Calculated properties

Calculations on chlorine on the phosphorus site (Cl<sub>P</sub>) in ordered In<sub>0.5</sub>Al<sub>0.5</sub>P (space group P-4m2) with r2SCAN yield a Bader charge of the Cl atom in charge state +2 of -0.84 e and a Bader charge of the Cl atom in charge state 0 of -0.94 e.